Simulation summary

Pb2SiGeN4 [P3m1, no. 156], (0001) in-plane biaxial strain of -1% by HSE06@PBE => calculated band gap 1.37 eV
ordered Hf0.5Ti0.5S2 [P-3m1, no. 164], (0001) in-plane biaxial strain of -1% by rev-vdW-DF2 => lowest zone-centre optic mode frequency (negative when imaginary) 33.42 cm-1